Task: estimate the HSE06 ΔSCF on r2SCAN+rVV10 geometries result for an O atom (in C8H10O2Ru; bonded to C) of the adsorbed product of the step Ru(dmbd)(CO)3 → Ru(dmbd)(CO)2* + CO (dmbd = 2,3-dimethylbutadiene) on HfO2(-111) (monoclinic, hydroxylated, 2.3 terminal OH nm⁻² + 2.3 bridging OH nm⁻²) (coverage = 0.76/nm2) (remark: its lab check passed, but had no case like this; the product may have lower forms).
Answer: O 1s core ionization energy (relative to the vacuum level of the surface with no adsorbate, calibrated using one experimental peak) 538.28 eV and ΔBE(O 1s) vs. the substrate peak 3.08 eV

Q: What does HSE06 hybrid DFT give for oxygen-vacancy–nitrogen complex near the interface of an amorphous HfO2 film on amorphous In2O3 (1.3 Å deep in a-In2O3, measured from interface 1) (remark: one site in one model; a nearby site is lower; a lower state of another sort isn't counted; a lower structure may be missing; the passivant doesn't stay bonded at the defect; includes a wider rearrangement of the stack; an unsure charge correction; not checked against measurements)?
A: The reaction energy for defect passivation using N2 molecules as source or sink of atoms, Fermi level at the middle of the amorphous In2O3 band gap (exothermic negative) is -0.93 eV and the reaction energy for passivating the defect with NH3 and liberating 3/2 H2, Fermi level at the middle of the amorphous In2O3 band gap (exothermic negative) is 0.18 eV.